compound; space group; system; method; remark; result
simple cubic tin; -; -; LDA+SOC; doubtful; density of states within about 0.2 eV of the Fermi energy 0.525 states/eV per atom
AlBSb2; P-6m2; -; PBE+D3(BJ); -; average volume per atom 29 Å3/atom
wurtzite aluminum phosphide; P63mc; under biaxial strain of -1% in the (0001) plane; GFN1-xTB (tight binding); -; "E(ε) − E(0) 2.124 meV per atom; average in-plane stress (σ_xx + σ_yy)/2 (tensile > 0) -1.622 GPa"
CdHgSTe; P3m1; under biaxial strain of +0.8% in the (0001) plane; DFT-PBEsol; -; average volume per atom 30 Å3/atom